First-principles data

Compound & System & Theory & Remark & Result \\
\hline
an O vacancy near the interface of SiO2 on 4H-SiC(11-20) & 4.0 Å into the amorphous SiO2 from interface 2, at a site bonded to 2 Si & HSE06 & one site in one model; this method missed its lab check & isotropic hyperfine coupling constant A$_{iso}$ of the 29Si nucleus with the most spin density, charge state +1 -1177.9 MHz \\
V_O near the a-SiO$_2$/a-InGaZnO$_4$ interface & site in the amorphous SiO$_2$ film, 5.6 Å off interface 1, CN = 2 (Si) & HSE06 & one site in one model; this method missed its lab check & isotropic hyperfine coupling constant A$_{iso}$ of the 29Si nucleus with the most spin density, charge state +1 -1233.0 MHz \\
O vacancy near the interface of SiO2 on Si(001) under 1.5% biaxial tension & site in the amorphous SiO$_2$ film, 2.7 Å off interface 1, CN = 2 (Si) & HSE06 & one site in one model; this method missed its lab check & isotropic hyperfine coupling constant A$_{iso}$ of the 29Si nucleus with the most spin density, charge state +1 -774.8 MHz \\
interstitial H near the interface of Hf0.5Zr0.5O2/SiO2 on Si(001) & 1.0 Å into the Si from interface 1, the upper (001) face of Si against SiO2, bonded to 2 Si at charge +1, bonded to 1 Si at charge -1 & HSE06 & one site in one model; this method missed its lab check & isotropic hyperfine coupling constant A$_{iso}$ of the 29Si nucleus with the most spin density, charge state 0 -101.5 MHz \\
interstitial H near the SiO$_2$/Si$_{0.75}$Ge$_{0.25}$(110) interface, with Si$_{0.75}$Ge$_{0.25}$ strained to match Si & 0.1 Å into the Si0.75Ge0.25 from interface 2, bonded to 1 O at charge +1, bonded to 1 Si at charge -1 & HSE06 & one site in one model; this method missed its lab check & isotropic hyperfine coupling constant A$_{iso}$ of the 29Si nucleus with the most spin density, charge state 0 -266.2 MHz \\
an O vacancy with added H near the interface of HfO2 on Si(001) & 0.3 Å into the amorphous HfO2 from interface 1, the upper (001) face of Si against HfO2 & HSE06 & one site in one model; this method missed its lab check & isotropic hyperfine coupling constant A$_{iso}$ of the 29Si nucleus with the most spin density, charge state 0 -185.3 MHz \\
O-vacancy defect near the interface between HfSiO$_4$ and Si(001) & 5.7 Å deep in a-HfSiO$_4$ on the lower Si(001) face, interface 2, 2 Si neighbours & HSE06 & one site in one model; this method missed its lab check & isotropic hyperfine coupling constant A$_{iso}$ of the 29Si nucleus with the most spin density, charge state +1 -1151.4 MHz \\